## kesterite CZTSe (I-4), -2.25% biaxial strain in the (001) plane
PBEsol results
remark: doubtful
⟨σ_∥⟩ (tension positive): -1.731 GPa